Relaxed structures from a DFT study of the reaction ZrCp(NMe2)3 → Zr(C5H5)(NMe2)2* + NMe2* (dissociative adsorption) on bare TiN(100)

They can include metastable forms and reference structures, such as a clean host or a free molecule. Learned potentials proposed many of the starting structures, and made any amorphous part.

A slab (C11H23N55Ti52Zr), relaxed in r2SCAN+rVV10 with the first 52 atoms held:
142
Lattice="10.77 0 0 0 10.77 0 0 0 25" pbc="T T F"
N 0 0 6
Ti 2.071 0.414 6
N 4.142 0.828 6
Ti 6.213 1.243 6
N 8.285 1.657 6
Ti 10.356 2.071 6
N 1.657 2.485 6
Ti 3.728 2.9 6
N 5.799 3.314 6
Ti 7.87 3.728 6
N 9.941 4.142 6
Ti 1.243 4.557 6
N 3.314 4.971 6
Ti 5.385 5.385 6
N 7.456 5.799 6
Ti 9.527 6.213 6
N 0.828 6.628 6
Ti 2.9 7.042 6
N 4.971 7.456 6
Ti 7.042 7.87 6
N 9.113 8.285 6
Ti 0.414 8.699 6
N 2.485 9.113 6
Ti 4.557 9.527 6
N 6.628 9.941 6
Ti 8.699 10.356 6
Ti 0 0 8.112
N 2.071 0.414 8.112
Ti 4.142 0.828 8.112
N 6.213 1.243 8.112
Ti 8.285 1.657 8.112
N 10.356 2.071 8.112
Ti 1.657 2.485 8.112
N 3.728 2.9 8.112
Ti 5.799 3.314 8.112
N 7.87 3.728 8.112
Ti 9.941 4.142 8.112
N 1.243 4.557 8.112
Ti 3.314 4.971 8.112
N 5.385 5.385 8.112
Ti 7.456 5.799 8.112
N 9.527 6.213 8.112
Ti 0.828 6.628 8.112
N 2.9 7.042 8.112
Ti 4.971 7.456 8.112
N 7.042 7.87 8.112
Ti 9.113 8.285 8.112
N 0.414 8.699 8.112
Ti 2.485 9.113 8.112
N 4.557 9.527 8.112
Ti 6.628 9.941 8.112
N 8.699 10.356 8.112
N 0.001 0.004 10.235
Ti 2.072 0.426 10.221
N 4.14 0.835 10.23
Ti 6.207 1.273 10.219
N 8.283 1.665 10.23
Ti 10.349 2.077 10.225
N 1.661 2.491 10.237
Ti 7.837 3.75 10.245
N 9.94 4.144 10.237
Ti 1.273 4.562 10.23
Ti 9.5 6.206 10.229
N 0.826 6.627 10.231
Ti 2.921 7.017 10.216
Ti 7.039 7.832 10.214
N 9.111 8.282 10.228
Ti 0.416 8.702 10.218
N 2.487 9.112 10.233
Ti 4.556 9.523 10.224
N 6.627 9.94 10.23
Ti 8.7 10.355 10.22
Ti 3.746 2.932 10.251
N 5.797 3.316 10.263
N 3.324 4.972 10.27
N 7.447 5.793 10.268
N 4.975 7.441 10.265
Ti 5.389 5.357 10.408
Ti 0.004 0.001 12.23
Ti 4.13 0.802 12.223
Ti 8.307 1.642 12.223
Ti 1.647 2.483 12.225
Ti 9.945 4.146 12.219
Ti 0.823 6.643 12.212
Ti 9.118 8.301 12.217
Ti 2.475 9.122 12.218
Ti 6.633 9.942 12.205
N 6.222 1.205 12.298
N 2.889 7.063 12.312
Ti 4.962 7.498 12.268
N 7.043 7.89 12.31
N 2.066 0.416 12.392
N 10.359 2.076 12.396
N 3.71 2.879 12.375
Ti 5.809 3.259 12.395
N 7.895 3.718 12.374
N 1.224 4.568 12.357
Ti 3.294 4.991 12.412
Ti 7.467 5.822 12.411
N 9.541 6.231 12.354
N 0.416 8.706 12.388
N 4.558 9.523 12.41
N 8.698 10.355 12.393
N 5.385 5.38 12.65
H 5.126 0.863 14.51
H 7.367 1.314 14.507
N 5.898 2.824 14.612
H 1.63 6.662 14.608
H 8.356 8.008 14.611
H 2.484 3.193 14.709
H 8.909 4.48 14.702
N 3.178 5.198 14.653
N 7.494 6.06 14.652
H 3.902 2.125 14.801
H 8.01 2.95 14.799
H 3.261 7.31 14.815
H 6.6 7.976 14.813
H 1.235 4.413 14.894
H 9.589 6.087 14.893
C 4.918 1.82 15.026
C 7.191 2.276 15.024
Zr 5.47 4.957 14.982
C 2.612 6.474 15.083
C 7.522 7.455 15.083
C 2.269 4.162 15.162
C 8.733 5.455 15.158
H 4.993 1.598 16.098
H 7.208 2.041 16.095
H 8.742 5.319 16.247
H 2.426 6.51 16.162
H 7.676 7.559 16.163
H 2.313 4.037 16.251
H 5.004 7.323 17.225
C 4.262 5.222 17.344
C 6.487 5.659 17.343
C 5.213 6.263 17.255
C 4.936 3.996 17.411
C 6.327 4.27 17.411
H 3.196 5.346 17.392
H 7.426 6.178 17.39
H 4.468 3.029 17.503
H 7.126 3.552 17.503

A slab (C11H23N55Ti52Zr), relaxed in r2SCAN+rVV10 with the first 52 atoms held:
142
Lattice="10.77 0 0 0 10.77 0 0 0 25" pbc="T T F"
N 0 0 6
Ti 2.071 0.414 6
N 4.142 0.828 6
Ti 6.213 1.243 6
N 8.285 1.657 6
Ti 10.356 2.071 6
N 1.657 2.485 6
Ti 3.728 2.9 6
N 5.799 3.314 6
Ti 7.87 3.728 6
N 9.941 4.142 6
Ti 1.243 4.557 6
N 3.314 4.971 6
Ti 5.385 5.385 6
N 7.456 5.799 6
Ti 9.527 6.213 6
N 0.828 6.628 6
Ti 2.9 7.042 6
N 4.971 7.456 6
Ti 7.042 7.87 6
N 9.113 8.285 6
Ti 0.414 8.699 6
N 2.485 9.113 6
Ti 4.557 9.527 6
N 6.628 9.941 6
Ti 8.699 10.356 6
Ti 0 0 8.112
N 2.071 0.414 8.112
Ti 4.142 0.828 8.112
N 6.213 1.243 8.112
Ti 8.285 1.657 8.112
N 10.356 2.071 8.112
Ti 1.657 2.485 8.112
N 3.728 2.9 8.112
Ti 5.799 3.314 8.112
N 7.87 3.728 8.112
Ti 9.941 4.142 8.112
N 1.243 4.557 8.112
Ti 3.314 4.971 8.112
N 5.385 5.385 8.112
Ti 7.456 5.799 8.112
N 9.527 6.213 8.112
Ti 0.828 6.628 8.112
N 2.9 7.042 8.112
Ti 4.971 7.456 8.112
N 7.042 7.87 8.112
Ti 9.113 8.285 8.112
N 0.414 8.699 8.112
Ti 2.485 9.113 8.112
N 4.557 9.527 8.112
Ti 6.628 9.941 8.112
N 8.699 10.356 8.112
N 0 0.004 10.235
Ti 2.071 0.427 10.221
N 4.14 0.836 10.23
Ti 6.207 1.273 10.219
N 8.283 1.665 10.23
Ti 10.348 2.077 10.225
N 1.661 2.491 10.236
Ti 7.837 3.75 10.244
N 9.94 4.144 10.237
Ti 1.273 4.562 10.23
Ti 9.5 6.206 10.229
N 0.826 6.627 10.231
Ti 2.92 7.016 10.216
Ti 7.039 7.832 10.214
N 9.111 8.283 10.228
Ti 0.416 8.702 10.218
N 2.487 9.112 10.233
Ti 4.556 9.523 10.224
N 6.626 9.94 10.23
Ti 8.7 10.355 10.22
Ti 3.745 2.932 10.25
N 5.797 3.316 10.264
N 3.324 4.972 10.27
N 7.447 5.793 10.268
N 4.975 7.441 10.266
Ti 5.39 5.357 10.41
Ti 0.003 0.001 12.23
Ti 4.13 0.803 12.223
Ti 8.306 1.642 12.222
Ti 1.647 2.483 12.225
Ti 9.946 4.146 12.219
Ti 0.823 6.643 12.213
Ti 9.117 8.302 12.217
Ti 2.475 9.122 12.219
Ti 6.633 9.942 12.205
N 6.221 1.205 12.299
N 2.889 7.064 12.313
Ti 4.961 7.499 12.269
N 7.043 7.89 12.308
N 2.066 0.416 12.391
N 10.359 2.076 12.397
N 3.711 2.879 12.375
Ti 5.809 3.259 12.396
N 7.895 3.718 12.373
N 1.224 4.568 12.356
Ti 3.295 4.99 12.412
Ti 7.469 5.821 12.41
N 9.541 6.231 12.354
N 0.416 8.706 12.388
N 4.557 9.523 12.41
N 8.698 10.355 12.393
N 5.386 5.381 12.65
H 5.104 0.879 14.511
H 7.345 1.289 14.522
N 5.905 2.828 14.613
H 1.621 6.647 14.609
H 8.384 8.003 14.603
H 2.47 3.187 14.681
H 8.887 4.463 14.728
N 3.174 5.189 14.651
N 7.498 6.066 14.65
H 3.903 2.155 14.842
H 8.022 2.919 14.758
H 3.249 7.302 14.818
H 6.627 7.994 14.801
H 1.231 4.41 14.907
H 9.595 6.063 14.877
C 4.919 1.834 15.039
C 7.195 2.266 15.017
Zr 5.473 4.962 14.981
C 2.604 6.462 15.084
C 7.541 7.462 15.075
C 2.267 4.149 15.155
C 8.73 5.452 15.163
H 5.017 1.602 16.106
H 7.229 2.062 16.094
H 2.326 4.004 16.241
H 2.417 6.495 16.164
H 7.697 7.57 16.154
H 8.745 5.342 16.254
C 5.197 6.264 17.242
H 4.975 7.321 17.201
C 4.26 5.211 17.34
C 6.479 5.677 17.334
C 4.95 3.995 17.419
C 6.337 4.286 17.414
H 3.193 5.321 17.387
H 7.411 6.208 17.376
H 4.495 3.023 17.521
H 7.145 3.578 17.511

A slab (C11H23N55Ti52Zr), relaxed in r2SCAN+rVV10 with the first 52 atoms held:
142
Lattice="10.77 0 0 0 10.77 0 0 0 25" pbc="T T F"
N 0 0 6
Ti 2.071 0.414 6
N 4.142 0.828 6
Ti 6.213 1.243 6
N 8.285 1.657 6
Ti 10.356 2.071 6
N 1.657 2.485 6
Ti 3.728 2.9 6
N 5.799 3.314 6
Ti 7.87 3.728 6
N 9.941 4.142 6
Ti 1.243 4.557 6
N 3.314 4.971 6
Ti 5.385 5.385 6
N 7.456 5.799 6
Ti 9.527 6.213 6
N 0.828 6.628 6
Ti 2.9 7.042 6
N 4.971 7.456 6
Ti 7.042 7.87 6
N 9.113 8.285 6
Ti 0.414 8.699 6
N 2.485 9.113 6
Ti 4.557 9.527 6
N 6.628 9.941 6
Ti 8.699 10.356 6
Ti 0 0 8.112
N 2.071 0.414 8.112
Ti 4.142 0.828 8.112
N 6.213 1.243 8.112
Ti 8.285 1.657 8.112
N 10.356 2.071 8.112
Ti 1.657 2.485 8.112
N 3.728 2.9 8.112
Ti 5.799 3.314 8.112
N 7.87 3.728 8.112
Ti 9.941 4.142 8.112
N 1.243 4.557 8.112
Ti 3.314 4.971 8.112
N 5.385 5.385 8.112
Ti 7.456 5.799 8.112
N 9.527 6.213 8.112
Ti 0.828 6.628 8.112
N 2.9 7.042 8.112
Ti 4.971 7.456 8.112
N 7.042 7.87 8.112
Ti 9.113 8.285 8.112
N 0.414 8.699 8.112
Ti 2.485 9.113 8.112
N 4.557 9.527 8.112
Ti 6.628 9.941 8.112
N 8.699 10.356 8.112
N 0.002 0.002 10.237
Ti 2.064 0.441 10.23
N 4.14 0.83 10.228
Ti 6.212 1.242 10.22
N 8.292 1.659 10.231
Ti 10.378 2.104 10.245
Ti 3.689 2.903 10.214
N 5.798 3.315 10.23
Ti 7.9 3.735 10.219
Ti 5.381 5.386 10.224
N 7.463 5.801 10.229
Ti 2.875 7.021 10.216
N 4.969 7.455 10.233
Ti 7.054 7.87 10.221
N 9.119 8.281 10.236
Ti 0.42 8.669 10.23
N 2.485 9.115 10.231
Ti 4.56 9.525 10.218
N 6.632 9.941 10.235
Ti 8.705 10.363 10.224
N 1.651 2.495 10.268
N 9.943 4.145 10.263
N 3.299 4.967 10.265
Ti 9.56 6.196 10.25
N 0.83 6.618 10.27
Ti 1.215 4.552 10.409
Ti 4.159 0.824 12.216
Ti 8.27 1.634 12.223
Ti 5.8 3.309 12.205
Ti 7.429 5.811 12.222
Ti 4.98 7.466 12.219
Ti 9.111 8.295 12.224
Ti 2.501 9.119 12.213
Ti 6.629 9.938 12.23
Ti 0.004 10.767 12.219
N 3.748 2.899 12.307
N 7.832 3.719 12.298
Ti 3.356 4.98 12.268
N 2.921 7.052 12.315
N 2.088 0.401 12.355
N 6.213 1.243 12.393
N 10.345 2.047 12.377
Ti 1.679 2.474 12.411
Ti 9.887 4.132 12.396
N 5.381 5.383 12.41
N 9.507 6.232 12.372
Ti 0.849 6.648 12.412
N 7.044 7.875 12.392
N 0.425 8.718 12.357
N 4.563 9.525 12.388
N 8.703 10.353 12.395
N 1.238 4.556 12.651
H 7.95 2.575 14.517
H 7.484 4.81 14.506
H 3.875 1.586 14.595
N 9.45 4.055 14.612
H 2.512 8.313 14.617
H 0.342 1.041 14.72
N 1.928 2.449 14.651
N 1.05 6.764 14.654
H 9.816 7.457 14.692
H 9.588 1.946 14.823
H 3.846 3.341 14.806
H 8.736 6.049 14.774
H 3.162 6.683 14.825
H 1.949 0.354 14.892
H 0.263 8.706 14.898
C 8.908 2.764 15.036
Zr 0.817 4.472 14.982
C 8.44 5.034 15.015
C 3.325 2.419 15.074
C 2.323 7.33 15.091
C 1.324 1.213 15.165
C 0.009 7.67 15.157
H 8.671 2.758 16.107
H 8.222 4.973 16.089
H 3.437 2.257 16.152
H 2.355 7.514 16.171
H 10.64 7.621 16.244
H 1.201 1.205 16.255
H 3.175 4.993 17.223
C 1.552 3.466 17.34
C 2.121 4.756 17.253
C 1.054 5.678 17.344
H 2.096 2.541 17.385
C 0.159 3.588 17.408
C 10.617 4.971 17.411
H 1.15 6.746 17.394
H 10.232 2.769 17.496
H 9.638 5.411 17.506

A slab (C11H23N55Ti52Zr), relaxed in r2SCAN+rVV10 with the first 52 atoms held:
142
Lattice="10.77 0 0 0 10.77 0 0 0 25" pbc="T T F"
N 0 0 6
Ti 2.071 0.414 6
N 4.142 0.828 6
Ti 6.214 1.243 6
N 8.285 1.657 6
Ti 10.356 2.071 6
N 1.657 2.485 6
Ti 3.728 2.9 6
N 5.799 3.314 6
Ti 7.87 3.728 6
N 9.942 4.142 6
Ti 1.243 4.557 6
N 3.314 4.971 6
Ti 5.385 5.385 6
N 7.456 5.799 6
Ti 9.527 6.214 6
N 0.828 6.628 6
Ti 2.9 7.042 6
N 4.971 7.456 6
Ti 7.042 7.87 6
N 9.113 8.285 6
Ti 0.414 8.699 6
N 2.485 9.113 6
Ti 4.557 9.527 6
N 6.628 9.942 6
Ti 8.699 10.356 6
Ti 0 0 8.112
N 2.071 0.414 8.112
Ti 4.142 0.828 8.112
N 6.214 1.243 8.112
Ti 8.285 1.657 8.112
N 10.356 2.071 8.112
Ti 1.657 2.485 8.112
N 3.728 2.9 8.112
Ti 5.799 3.314 8.112
N 7.87 3.728 8.112
Ti 9.942 4.142 8.112
N 1.243 4.557 8.112
Ti 3.314 4.971 8.112
N 5.385 5.385 8.112
Ti 7.456 5.799 8.112
N 9.527 6.214 8.112
Ti 0.828 6.628 8.112
N 2.9 7.042 8.112
Ti 4.971 7.456 8.112
N 7.042 7.87 8.112
Ti 9.113 8.285 8.112
N 0.414 8.699 8.112
Ti 2.485 9.113 8.112
N 4.557 9.527 8.112
Ti 6.628 9.942 8.112
N 8.699 10.356 8.112
Ti 2.05 0.44 10.216
N 4.144 0.829 10.23
Ti 6.239 1.25 10.229
Ti 3.697 2.893 10.23
N 5.801 3.312 10.237
Ti 7.903 3.706 10.245
N 3.31 4.965 10.236
Ti 5.392 5.379 10.224
N 7.459 5.792 10.231
Ti 9.534 6.184 10.218
N 0.83 6.62 10.229
Ti 2.899 7.03 10.221
N 4.97 7.452 10.234
Ti 7.041 7.871 10.22
N 9.114 8.287 10.23
Ti 0.416 8.702 10.224
N 2.484 9.115 10.232
Ti 4.555 9.524 10.218
N 6.63 9.944 10.227
Ti 8.702 10.395 10.214
N 10.766 0.015 10.265
N 8.294 1.664 10.268
N 1.647 2.485 10.27
N 9.944 4.141 10.263
Ti 1.227 4.525 10.251
Ti 10.352 2.099 10.408
Ti 4.148 0.812 12.212
Ti 5.795 3.31 12.218
Ti 3.324 4.973 12.225
Ti 7.434 5.814 12.222
Ti 0.84 6.655 12.223
Ti 4.967 7.456 12.23
Ti 9.108 8.285 12.205
Ti 2.495 9.104 12.218
Ti 6.624 9.925 12.216
N 2.081 0.393 12.313
N 9.519 6.251 12.298
N 8.698 10.337 12.309
Ti 0.009 10.728 12.268
N 6.201 1.225 12.354
Ti 8.272 1.635 12.41
Ti 1.678 2.464 12.412
N 3.747 2.889 12.357
N 7.846 3.739 12.374
Ti 9.933 4.197 12.395
N 1.261 4.577 12.374
N 5.382 5.381 12.395
N 2.905 7.04 12.392
N 7.043 7.871 12.393
N 0.413 8.703 12.41
N 4.554 9.52 12.388
N 10.355 2.076 12.649
H 8.376 6.14 14.511
H 10.613 6.594 14.513
H 3.346 0.801 14.607
N 8.242 1.398 14.65
N 9.847 4.632 14.612
H 7.371 10.223 14.604
N 1.795 2.26 14.652
H 6.829 2.981 14.696
H 2.486 4.265 14.699
H 1.717 0.147 14.817
H 7.736 4.504 14.807
H 1.073 5.335 14.792
H 9.127 10.247 14.812
H 6.147 1.375 14.897
H 3.736 3.048 14.902
Zr 10.27 2.497 14.981
C 8.555 5.179 15.028
C 0.058 5.637 15.024
C 8.207 0.002 15.079
C 2.364 0.986 15.083
C 7.005 2.007 15.157
C 2.699 3.3 15.16
H 8.542 5.414 16.1
H 10.758 5.854 16.097
H 2.552 0.952 16.162
H 6.999 2.149 16.245
H 2.648 3.433 16.248
H 8.048 10.666 16.158
H 10.741 0.13 17.215
C 10.529 1.189 17.249
C 9.252 1.787 17.34
C 0.705 2.233 17.34
H 8.315 1.266 17.385
H 1.772 2.113 17.387
C 9.407 3.177 17.411
C 0.027 3.456 17.412
H 8.605 3.892 17.506
H 0.491 4.425 17.507

A slab (C11H23N55Ti52Zr), relaxed in r2SCAN+rVV10 with the first 52 atoms held:
142
Lattice="10.77 0 0 0 10.77 0 0 0 25" pbc="T T F"
N 0 0 6
Ti 2.071 0.414 6
N 4.142 0.828 6
Ti 6.213 1.243 6
N 8.285 1.657 6
Ti 10.356 2.071 6
N 1.657 2.485 6
Ti 3.728 2.9 6
N 5.799 3.314 6
Ti 7.87 3.728 6
N 9.941 4.142 6
Ti 1.243 4.557 6
N 3.314 4.971 6
Ti 5.385 5.385 6
N 7.456 5.799 6
Ti 9.527 6.213 6
N 0.828 6.628 6
Ti 2.9 7.042 6
N 4.971 7.456 6
Ti 7.042 7.87 6
N 9.113 8.285 6
Ti 0.414 8.699 6
N 2.485 9.113 6
Ti 4.557 9.527 6
N 6.628 9.941 6
Ti 8.699 10.356 6
Ti 0 0 8.112
N 2.071 0.414 8.112
Ti 4.142 0.828 8.112
N 6.213 1.243 8.112
Ti 8.285 1.657 8.112
N 10.356 2.071 8.112
Ti 1.657 2.485 8.112
N 3.728 2.9 8.112
Ti 5.799 3.314 8.112
N 7.87 3.728 8.112
Ti 9.941 4.142 8.112
N 1.243 4.557 8.112
Ti 3.314 4.971 8.112
N 5.385 5.385 8.112
Ti 7.456 5.799 8.112
N 9.527 6.213 8.112
Ti 0.828 6.628 8.112
N 2.9 7.042 8.112
Ti 4.971 7.456 8.112
N 7.042 7.87 8.112
Ti 9.113 8.285 8.112
N 0.414 8.699 8.112
Ti 2.485 9.113 8.112
N 4.557 9.527 8.112
Ti 6.628 9.941 8.112
N 8.699 10.356 8.112
Ti 2.063 0.405 10.218
N 4.147 0.827 10.234
Ti 6.246 1.25 10.22
Ti 10.319 2.067 10.226
N 1.647 2.482 10.237
Ti 3.729 2.891 10.218
N 5.8 3.313 10.232
Ti 7.879 3.71 10.225
Ti 1.227 4.569 10.224
N 3.312 4.967 10.229
Ti 5.393 5.383 10.223
Ti 2.869 7.039 10.221
N 4.97 7.456 10.233
Ti 7.074 7.875 10.216
N 2.478 9.111 10.236
Ti 4.56 9.53 10.22
N 6.628 9.94 10.227
Ti 8.698 10.365 10.236
N 10.768 10.763 10.242
N 8.284 1.656 10.262
N 9.937 4.149 10.264
N 7.468 5.8 10.267
N 0.827 6.622 10.253
N 9.114 8.292 10.25
Ti 0.392 8.667 10.255
Ti 9.543 6.231 10.391
Ti 0.003 0.019 12.228
Ti 4.131 0.823 12.222
Ti 1.677 2.475 12.219
Ti 5.794 3.302 12.221
Ti 3.337 4.949 12.218
Ti 4.959 7.461 12.21
Ti 2.493 9.127 12.226
Ti 6.608 9.942 12.22
N 6.193 1.236 12.344
N 7.851 3.726 12.342
Ti 9.938 4.076 12.267
N 1.257 4.531 12.33
Ti 7.391 5.801 12.273
N 2.934 7.038 12.332
N 7.021 7.87 12.328
N 8.692 10.377 12.315
N 2.071 0.413 12.391
N 10.355 2.07 12.406
N 3.725 2.888 12.392
N 5.383 5.381 12.404
Ti 0.899 6.606 12.389
Ti 9.101 8.328 12.369
N 0.43 8.72 12.4
N 4.552 9.523 12.394
N 9.531 6.207 12.497
Ti 8.245 1.634 12.569
N 8.07 1.611 14.561
N 1.167 6.462 14.634
N 8.845 8.472 14.6
H 7.436 10.05 14.566
H 6.06 2.244 14.676
H 2.818 5.122 14.728
Zr 9.668 6.486 14.651
H 6.747 8.393 14.661
H 1.7 8.516 14.746
H 8.72 3.511 14.84
H 1.222 4.352 14.819
H 6.728 5.279 14.913
H 3.052 7.383 14.871
H 10.067 1.102 14.961
C 7.56 9.039 14.99
H 10.547 9.725 14.986
C 1.785 5.234 15.121
C 2.003 7.548 15.152
C 6.855 1.839 15.31
C 9.926 8.946 15.442
C 9.122 1.27 15.485
C 8.713 4.395 15.467
C 7.642 5.337 15.494
H 10.651 8.136 15.685
H 6.46 0.909 15.759
H 8.877 0.374 16.067
H 7.017 2.544 16.14
H 7.49 9.155 16.08
H 9.288 2.066 16.229
H 1.883 5.245 16.217
H 1.963 7.61 16.252
H 9.57 9.284 16.419
C 9.632 4.762 16.48
C 7.929 6.284 16.507
H 10.546 4.243 16.72
H 7.308 7.121 16.784
C 9.155 5.931 17.116
H 9.64 6.462 17.923

A slab (C11H23N55Ti52Zr), relaxed in r2SCAN+rVV10 with the first 52 atoms held:
142
Lattice="10.77 0 0 0 10.77 0 0 0 25" pbc="T T F"
N 0 0 6
Ti 2.071 0.414 6
N 4.142 0.828 6
Ti 6.213 1.243 6
N 8.285 1.657 6
Ti 10.356 2.071 6
N 1.657 2.485 6
Ti 3.728 2.9 6
N 5.799 3.314 6
Ti 7.87 3.728 6
N 9.941 4.142 6
Ti 1.243 4.557 6
N 3.314 4.971 6
Ti 5.385 5.385 6
N 7.456 5.799 6
Ti 9.527 6.213 6
N 0.828 6.628 6
Ti 2.9 7.042 6
N 4.971 7.456 6
Ti 7.042 7.87 6
N 9.113 8.285 6
Ti 0.414 8.699 6
N 2.485 9.113 6
Ti 4.557 9.527 6
N 6.628 9.941 6
Ti 8.699 10.356 6
Ti 0 0 8.112
N 2.071 0.414 8.112
Ti 4.142 0.828 8.112
N 6.213 1.243 8.112
Ti 8.285 1.657 8.112
N 10.356 2.071 8.112
Ti 1.657 2.485 8.112
N 3.728 2.9 8.112
Ti 5.799 3.314 8.112
N 7.87 3.728 8.112
Ti 9.941 4.142 8.112
N 1.243 4.557 8.112
Ti 3.314 4.971 8.112
N 5.385 5.385 8.112
Ti 7.456 5.799 8.112
N 9.527 6.213 8.112
Ti 0.828 6.628 8.112
N 2.9 7.042 8.112
Ti 4.971 7.456 8.112
N 7.042 7.87 8.112
Ti 9.113 8.285 8.112
N 0.414 8.699 8.112
Ti 2.485 9.113 8.112
N 4.557 9.527 8.112
Ti 6.628 9.941 8.112
N 8.699 10.356 8.112
N 10.769 0.001 10.234
Ti 2.06 0.443 10.223
N 4.14 0.826 10.23
Ti 6.21 1.262 10.22
Ti 10.373 2.084 10.219
Ti 3.703 2.898 10.213
Ti 1.239 4.523 10.229
N 3.316 4.971 10.236
Ti 5.41 5.376 10.249
N 7.459 5.798 10.248
Ti 9.512 6.194 10.237
N 0.826 6.618 10.239
Ti 2.903 7.035 10.223
N 4.971 7.451 10.233
Ti 7.045 7.841 10.227
N 9.115 8.282 10.234
Ti 0.419 8.698 10.217
N 2.483 9.116 10.235
Ti 4.55 9.523 10.218
N 6.626 9.939 10.235
Ti 8.699 10.364 10.222
N 8.283 1.668 10.251
N 1.655 2.484 10.258
N 5.798 3.317 10.257
N 9.936 4.139 10.27
Ti 7.861 3.746 10.384
Ti 0.009 -0.001 12.222
Ti 4.14 0.799 12.215
Ti 8.284 1.594 12.249
Ti 3.295 4.985 12.229
Ti 0.827 6.642 12.223
Ti 4.952 7.462 12.228
Ti 9.13 8.308 12.223
Ti 2.482 9.101 12.226
Ti 6.616 9.934 12.217
N 10.356 2.056 12.327
N 3.73 2.899 12.299
Ti 5.738 3.287 12.287
Ti 9.986 4.116 12.297
N 7.04 7.906 12.342
N 2.073 0.404 12.377
N 6.197 1.221 12.378
N 1.237 4.557 12.358
N 5.363 5.389 12.387
Ti 7.467 5.879 12.363
N 9.541 6.227 12.368
N 2.892 7.041 12.395
N 0.418 8.699 12.39
N 4.552 9.521 12.389
N 8.702 10.353 12.391
Ti 1.682 2.466 12.54
N 7.868 3.729 12.521
N 1.904 2.596 14.512
H 4.544 2.768 14.451
H 8.767 1.289 14.609
H 3.067 4.388 14.58
N 7.422 6.083 14.635
Zr 7.546 3.9 14.703
H 5.368 6.555 14.672
H 10.517 1.45 14.802
H 6.464 7.951 14.834
H 9.521 6.06 14.934
H 8.812 7.674 14.857
H 1.927 0.552 14.955
H 1.362 4.59 14.975
C 2.199 3.891 15.076
C 6.31 6.898 15.11
H 6.405 0.994 15.248
C 9.557 1.736 15.24
C 5.308 2.935 15.2
C 8.641 6.641 15.217
N 9.411 3.174 15.343
C 2.164 1.506 15.432
C 6.24 1.97 15.682
H 3.214 1.461 15.762
C 5.399 4.065 16.048
H 4.799 4.955 15.97
H 2.48 3.827 16.134
H 9.453 1.25 16.223
H 6.21 6.852 16.204
H 1.554 1.578 16.346
H 8.575 6.699 16.314
H 0.316 3.428 16.607
C 10.018 3.654 16.57
H 9.912 4.736 16.666
C 6.894 2.516 16.803
C 6.389 3.816 17.027
H 7.665 2.03 17.38
H 9.559 3.192 17.46
H 6.698 4.494 17.81
